Simulation summary

With ωB97X-D3(BJ), we obtain for gaseous Te(NEt2)(OH) (name: (diethylamido)(hydroxo)tellurium) a Te–N distance of 1.969 Å, a Te–O distance of 1.977 Å and a nitrogen–tellurium–oxygen angle of 102 °.